First-principles data

With r2SCAN, we obtain for Hf_Ag in Ag (Fm-3m) a net Bader charge of hafnium of 1.67 e, a magnetic moment on the Hf atom of 0 μ_B and a shortest hafnium-silver distance of 2.91 Å.

With optB88-vdW on rev-vdW-DF2 geometries, we obtain for an ordered monolayer of the amine C8H19N (R-NH2 → RNH2*, R = octyl) on bare wurtzite ZnO(10-10) (remark: not checked against measurements; a small difference, which magnifies errors) a reaction energy ΔEr per molecule inserted into the monolayer (from 2.98 to 3.98 molecules/nm², negative if downhill) of -1.9 eV and a reaction energy ΔEr per molecule inserted into the monolayer (from 3.98 to 4.47 molecules/nm², negative if downhill) of -1.6 eV.

With r2SCAN, we obtain for C on O's site next to Sr on Hf's site in monoclinic HfO2 (P21/c) (in its lowest form at each charge) (remark: the supercell may bias an open shell's anisotropy; not checked against measurements) a dΔE_f/dε for (001) in-plane biaxial strain (positive in tension), q = -1, εF = 0 at the VBM of -404 meV/% and a strain derivative of the defect formation energy under uniaxial tension along [100], charge state -1, Fermi level at the VBM of -200 meV/%.

With r²SCAN molecular dynamics, we obtain for the recoil ejection of GaCl from the surface of GaAs (110) (bare starting surface, added chlorine coverage 1.5 nm⁻²) (1.35 nm² cell, 0 K, one simulation of a 5.022 eV kick along the outward normal to the whole GaCl unit, which is anchored by 3 Ga-As bonds and whose Ga sits 1.79 Å below the top atom) a pull-back force on GaCl at 292.51 fs of 0.13 eV/Å.

With HSE06 on r²SCAN geometries, we obtain for an O atom (bonded to 1 In and 2 Ga at 1.83 to 2.13 Å) in amorphous InGaO_x (In/Ga = 1/5) (undefected host, quenched structure no. 6) (remark: such values missed their lab check; a learned potential made the glass) a ¹⁷O NMR quadrupolar coupling parameter C_Q of 6.29 MHz.

With optB86b-vdW, we obtain for a parallel bilayer of GaSe-type InS on ZrSe2 in AbC BccB stacking (sites lettered from the bottom, anions in capitals, strained to a common lattice) (remark: not checked against measurements) a calculated bandgap energy of 0.6 eV.

Calculations on C_i in monoclinic ZrO2 (P21/c) (spin magnetic moments of 1 and 0 μB in charge states -3 and -4, respectively, metastable in charge state -3) with r2SCAN (remark: one charge is never the lowest (negative U); the same atoms are lower as another defect; this method missed its lab check) yield an ε(3-/4-) − Ev of 2.74 eV and an Ec − ε(3-/4-) of 1.41 eV.

Calculations on Ca and Ti co-doped wurtzite AlN (16.7% and 16.7% of cation sites, respectively) ((0001) thin film, in-plane biaxial strain +2%, one Al32Ca8Ti8N48 quasirandom supercell, homogeneous ferroelectric switching along the path through the planar h-BN-like configuration) with r2SCAN (remark: not checked against measurements) yield a switching barrier Eb of 224.0 meV per formula unit, an energy of the polarization-reversed state with respect to the starting state, for a fixed dopant arrangement of -4.3 meV per formula unit and a c-axis spontaneous polarization, half the polarization change on switching of 108.9 μC cm⁻².

With HSE06 on r²SCAN geometries, we obtain for a Ga atom (bonded to 5 O; 3.99 Å from the defect) at an O vacancy with one H 2.1 Å away (charge -1; as H on metal; the missing O was bonded to 1 Ga and 3 Zn; the metals nearest to the vacant site are Ga at 1.7 Å, Zn at 1.8 Å, Zn at 2.0 Å, Zn at 2.6 Å and Zn at 2.7 Å) in amorphous InGaZnO4 (cooled at 270 K/ps) (remark: such values missed their lab check; a learned potential made the glass; it may ionize in a larger cell; metals trap two of the electrons, and in HSE06 such forms are almost never as stable as charge +1; includes a lasting rearrangement of the glass) a ⁷¹Ga quadrupole coupling constant (C_Q) of 15.5 MHz.

With HSE06 (relaxed in HSE06), we obtain for interstitial O in amorphous Ga-Zn oxide (Ga:Zn = 1:1) (at a site where it rests at charge 0 as a peroxide ion, with O bonded to Zn at 1.96 Å, Zn at 2.07 Å, and O bonded to Zn at 2.03 Å, Zn at 2.16 Å, Zn at 2.19 Å, Zn at 2.42 Å) (remark: a learned potential made the glass; not checked against measurements, and a related check on crystals missed; one site in one model; may include the glass's own relaxation) an ε(0/2-) − Ev of 1.20 eV.

With ωB97M-V/SMD//B3LYP-D4 with no outer waters, we obtain for [Hf(C2H4NO2)(C2H5NO2)(OH)(H2O)3]2+ in water (pentagonal bipyramidal, singlet, ligand bound by 1 amine N and 2 carboxyl O, protonated at amine N; ligand, in any protonation state: glycinate) an ε_HOMO of -10.527 eV, a LUMO energy (may be a diffuse state) of 0.457 eV, a continuum solvation free energy ΔG_solv of -984.9 kJ/mol and a total dipole moment (COM origin) of 28.58 D.

Calculations on Si3Ge:N (P-4m2, [N] = 1.9×10²⁰ cm⁻³, 1.56% of Ge sites) (ordered alloy, periodic neutral dopants, undoped r2SCAN lattice, site symmetry m, no SOC) with r2SCAN (remark: not checked against measurements; another form is close in energy, and other methods may prefer it) yield an energy shift on doping of the lowest component of the split valence band maximum in the majority-spin channel of -0.025 eV, a spectral weight w of the lowest-lying sublevel of the majority-spin valence-band edge of 56 %, a majority-spin VB edge shift (doped − undoped), second-lowest split level of 0.030 eV and a host VBM character of the second-lowest VBM-derived majority-spin level of 37 %.

Calculations on the reaction O-H* + AlH3(NEtMe2) → O-AlH2(NEtMe2)* + H2 (first ligand exchange) on α-cristobalite SiO2(101) slab with 4.9 single Si–OH groups per square nanometer of surface (computational cell spanning 1.63 nm^2) with rev-vdW-DF2//r²SCAN+rVV10 (remark: not checked against measurements) yield a reactant Ead (negative for exothermic adsorption) of -0.84 eV, a reaction energy with reactants and products at infinite separation of -2.11 eV, a ΔE_rxn from separated reactants to products still adsorbed on the surface of -2.19 eV and a desorption energy of the gaseous byproduct of 0.08 eV.

With rev-vdW-DF2, we obtain for solid Zn4(C5H9O2)4(Et)4 (C5H9O2 has SMILES [O-]CC1CCCO1) (molecular crystal, space group I41/a, 2 formula units per primitive cell) (remark: this method missed its lab check on differences between like compounds; melting and decomposition are ignored; this method overstates metal-organics' vapor pressures, on average over tenfold; this functional's sublimation energies depend on the pseudopotentials) a common logarithm of the equilibrium vapor pressure in Pa at 25 °C of -6.5, a common logarithm of the equilibrium vapor pressure in Pa at 175 °C of 1.0, a common logarithm of the equilibrium vapor pressure in Pa at 225 °C of 2.5, a common logarithm of the equilibrium vapor pressure in Pa at 275 °C of 3.7 and an equilibrium sublimation temperature at p = 1 Torr of 486 K.

With harmonic transition-state theory on RPBE//rev-vdW-DF2, we obtain for the reaction Pt(CH3)2(CO)2* → Pt(CH3)(CO)2* + CH3* on Si-terminated PtSi(011) (axes b < a < c) precovered with 5.7 Cl per nm² (1.58 nm² cell) (remark: may be too fast, as any rise to the separated fragments isn't counted) a log10 of the reactive sticking coefficient at 300 °C, neglecting site blocking by the layer of -36.9.

Calculations on the C_O-Ca_Ga associate in β-Ga2O3 (charge 0, spin 1/2, on the O site with 3 Ga at a mean 1.91 Å and the Ga site with 6 O at a mean 2.00 Å, about C1 symmetry, nucleus: Ga with 3 O at 1.84 to 1.87 Å and 1 C at 1.95 Å, 1.95 Å from the atom with the most spin) with PBEsol on HSE06 geometries (remark: the isotropic part lacks core polarization) yield a Fermi contact term for ⁶⁹Ga of -79.8 MHz and an axial hyperfine coupling constant b of ⁶⁹Ga (with A∥ = a + 2b) of 8.49 MHz.

Calculations on gaseous Ru(CH3N(CH3)NH)Cl3 with PBE0-D3(BJ)//ωB97X-D3(BJ) (remark: a ground state's spin is unsure) yield a spin-splitting energy E(S = 1) − E(S = 0) of -3.5 kJ/mol.

Calculations on the nearest metal to an H on metal at an O vacancy holding one H (charge +1) in a-In–Ga–Zn–O with cation ratio In:Ga:Zn = 3:1:1 with r²SCAN ΔSCF (remark: not checked against measurements; a learned potential made the glass; without the cell's charged background, about 0.2 eV higher per unit of positive charge; some sites include a lasting rearrangement of the glass) yield a minimum In 3d core-level shift (CLS) across 10 In sites, referenced to the mean In binding energy in the defect-free film of -0.16 eV, an In 3d core-level binding energy shift relative to the In average in the defect-free film (maximum over 10 sites where the atom is In) of 0.52 eV, an In 3d core-level binding energy shift relative to the In average in the defect-free film, averaged over the 6 sites bonded to 4 O and 1 H of 0.20 eV and an In 3d core-level binding energy shift relative to the In average in the defect-free film, averaged over the 4 sites bonded to 5 O and 1 H of 0.06 eV.

Calculations on a gain peak (mostly the symmetric N-H stretch of NH2 bonded to Si) in the infrared difference spectrum (after less before, reacting groups only, field normal to the surface, 20 cm-1 line width) of the step N-H* + SiMe3(NMe2) → N-SiMe3* + HNMe2 on Si(100)-(2×1) with coadsorbed NH2 and H (one pair per dimer, all NH2 along one edge of the dimer row) (slab model with a cell area of 1.2 nm²) with r²SCAN+rVV10 (remark: the product may have lower forms) yield a harmonic wavenumber of 3457 cm-1.

Calculations on a Zn atom (bonded to 4 O at 1.89 to 1.98 Å; 3.9 Å from the defect's centre; 0.3 Å into the amorphous In3GaZn2O8 from the interface) at interstitial O (charge 0; 0.4 Å into the amorphous In3GaZn2O8 from the interface) in a stack of HfO2 on In3GaZn2O8 (both amorphous) with r²SCAN ΔSCF on HSE06 geometries (remark: atoms' shifts narrowly missed their lab check; one small model of the interface) yield a defect-induced shift in the Zn 2p binding energy of the same atom of -0.07 eV.

Calculations on a bilayer of WSSe (S-W-Se from the bottom) on WSSe (Se-W-S from the bottom) in AbA BcB stacking (under a vertical pressure of 1 GPa, sites lettered from the bottom, anions in capitals) with optB86b-vdW (remark: not checked against measurements) yield a potential step (top vacuum minus bottom vacuum) of -85.7 mV, a rigid-layer shear mode frequency of 19.0 cm-1, a layer-breathing mode (LBM) frequency for rigid layers of 32.7 cm-1, an energy splitting of the two highest occupied bands at K of 92 meV and an average electrostatic potential at the top-layer atoms relative to the bottom-layer atoms of -84.7 mV.

With DD-r²SCAN, we obtain for the N_C-O_C associate in 4H-SiC (C h site and C k site, spin polarization 1 μB at q=0, 0 μB at q=-1, metastable atomic arrangement at q=0) (remark: one charge is never the lowest (negative U); it has rearranged away from the named sites; one vibration describes it poorly; from an extrapolated curve; such values missed their lab check) a Huang–Rhys factor on the q = -1 potential energy surface, starting from the q = 0 structure of 27.

With rev-vdW-DF2, we obtain for CH3 adsorbed on Ir(111) already carrying 3.9 CO adsorbates per square nanometre (periodic surface cell of 1.03 square nanometres) (remark: this method missed its lab check on clean surfaces) an adsorption energy E_ads (negative = bound) of -2.03 eV and a change in adsorbate binding energy from the clean surface (positive = weakened, negative = strengthened) of 0.19 eV.

Calculations on a Ga atom (bonded to 4 O; 3.02 Å from the defect) at interstitial H (charge +1; as a hydroxyl; nearest metals Ga at 2.3 Å, Ga at 2.4 Å, In at 2.8 Å, Ga at 3.0 Å and Ga at 3.0 Å) in amorphous InGaO_x (In/Ga = 1/2) with r2SCAN (remark: such values missed their lab check; a learned potential made the glass) yield a ⁷¹Ga quadrupole coupling constant (C_Q) of -10.7 MHz and an electric field gradient asymmetry parameter of 0.48.